Calculated properties

Compound & System & Method & Remark & ΔE$_{removal}$ at the most favorable site found, with any ligands drawn from the surface [eV] \\
\hline
rearranged form of bare C54-TiSi2(001), after adsorbing 15.3 F per nm² & removal of one surface atom as Ti(g), 1.57 nm² cell & r2SCAN+rVV10 & not checked against measurements; a rebuilt layer, which a real surface needn't reach; an upper bound & 7.77 \\
clean GaAs(110) surface after uptake of 0.7 O atoms/nm² & removal of one surface atom as GaO(g), 1.35 nm² supercell & HSE06//r2SCAN+rVV10 & not checked against measurements; a rebuilt layer, which a real surface needn't reach; an upper bound & 6.24 \\
hydroxylated MgO(111) with 13.1 bridging OH/nm², plus 4.4 adsorbed HCl/nm² & removal of one surface atom as MgCl2(g), 0.92 nm² supercell & r2SCAN+rVV10 & not checked against measurements; a rebuilt layer, which a real surface needn't reach; an upper bound & 4.12 \\
tantalum (110) surface, bare before adsorption, with 13.0 × 10¹⁴ Cl atoms/cm² adsorbed & removal of one surface atom as TaCl3(g), 0.92 nm² supercell & RPBE//r2SCAN+rVV10 & not checked against measurements; an upper bound & -0.89 \\